DFT results

SrHfSn2O6 (F-43m) by r2SCAN+rVV10 -> theoretical E_gap 3.2 eV
orthorhombic CdRu₂P (Cmcm) by DFT (LDA) -> theoretical E_gap 0.0 eV